{"compound": "Pbcn ZrO₂ (100) slab in vacuum (6 cation layers)", "system": "Miller indices referred to a 5.0 × 5.6 × 5.2 Å cell, under +1.5% biaxial strain, clean surfaces", "method": "HSE06 on r²SCAN+rVV10 geometries", "remark": "not checked against measurements; the Pbcn crystal isn't quite a minimum; the k-mesh can miss a band edge", "ionisation energy I (mean of top and bottom faces) [eV]": 8.32, "electron affinity referenced to the mean vacuum level of the two surfaces [eV]": 2.66, "calculated bandgap (counting any surface states) [eV]": 5.66}